crystal, symmetry, system, theory, remark, total energy with respect to the R-3m-ordered phase [meV/atom]
TiAg, #227, -, hybrid DFT (HSE06), doubtful: it includes the strain energy of another functional's geometry, -66.88
Au2SnSb, Fd-3m, -, DFT-LDA, doubtful: it includes the strain energy of another functional's geometry, 1.577
Hf3ZrS8, C2/m, -, PET-OMat-S+D3(BJ) (machine-learned potential), -, -0.005
copper indium diselenide, #65, P2/m order with 67% unlike pairs, hybrid DFT (HSE06), doubtful: it includes the strain energy of another functional's geometry, 30.98
ordered NaBr₀.₅I₀.₅, #123, P2/m order with 67% unlike pairs, DFT (r2SCAN), -, 11.83
PdAu, #227, -, DFT (PBEsol), -, -1.059
ordered LaP₀.₅As₀.₅, #74, -, BEEF-vdW, doubtful: it includes the strain energy of another functional's geometry, 3.241
CaGeTe₂, #227, -, hybrid DFT (HSE06), -, 0.664
ordered PbS₀.₂₅Te₀.₇₅, #166, R3m order with 12% unlike pairs, GFN1-xTB (tight binding), doubtful: it includes the strain energy of another functional's geometry, 2.799
SrScS2, P4/mmm, -, RPA@r2SCAN, -, 138.5
SnGeSe2, Fd-3m, -, PET-OMAD-S (machine-learned potential), -, 0.403
HfTi₂Cr₂N₅, #160, R3m order with 10% unlike pairs, DFT (r2SCAN), not the ground state; doubtful, 15.18